Calculated properties

[PET-OMat-S (machine-learned potential)] Ni3Cu2Al5 [P4/mmm, tetragonal], +1.5% uniaxial strain along [110]: atomic volume = 12.5 Å^3/atom
[PET-OMat-S (machine-learned potential)] In5GaN6 [P3m1], +1.5% biaxial strain in the (0001) plane: atomic volume = 15.7 Å^3/atom